DFT results

At the WC level, Mg2NaAlTe4 [I-42m] (remark: doubtful: it includes the strain energy of another functional's geometry) shows a formation energy from the elements of -0.71 eV/atom. According to r²SCAN, Ni2Pd4Cu3In3 [P3m1] has a formation energy from the elements of -0.21 eV/atom. At the HSE06 level, Fe3PtNi4 [C2/m] (remark: doubtful: it includes the strain energy of another functional's geometry) shows a formation energy from the elements of -0.25 eV/atom. According to HSE06, Zn2GaBiO6 [R3] has a formation energy from the elements of -1.34 eV/atom. At the r²SCAN level, In4Al3PAs6 [R3m] shows a formation energy from the elements of -0.47 eV/atom. At the PET-OMAD-S (machine-learned potential) level, PbMg4S3Se2 [I4mm] shows a formation energy from the elements of -1.16 eV/atom. At the rMS-RPBEl level, Fe2Ru9Au [P4/mmm] (remark: doubtful: it includes the strain energy of another functional's geometry) shows a formation energy from the elements of 0.22 eV/atom. At the LDA level, In6GaP7 [R3] shows a formation energy from the elements of -0.24 eV/atom. According to r²SCAN, ZrTiTe6 [P-1] (remark: doubtful: it includes the strain energy of another functional's geometry) has a formation energy from the elements of -0.68 eV/atom. According to r2SCAN+D3(BJ)-ATM, Ti3N2O [C2/m] has a formation energy from the elements of -2.27 eV/atom. At the BLYP level, OsP4 [C2221] shows a formation energy from the elements of -0.27 eV/atom. According to r²SCAN, Ga4PAs3 [Amm2] has a formation energy from the elements of -0.47 eV/atom. According to LDA, H4GeNCl3 [R3] (remark: doubtful: it relaxed to a cell whose proportions differ from the given one's by over 8%) has a formation energy from the elements of -0.89 eV/atom. According to LDA, Mg3IrAu2 [P4/mmm] has a formation energy from the elements of -0.54 eV/atom. At the r²SCAN level, MgY2Ag [P4/mmm] shows a formation energy from the elements of -0.23 eV/atom. At the SevenNet-l3i5 (machine-learned potential) level, Gd2O3 [P-4m2] shows a formation energy from the elements of -3.27 eV/atom. Experiment gives Gd2O3 (Ia-3) a formation enthalpy of -1817 kJ/mol.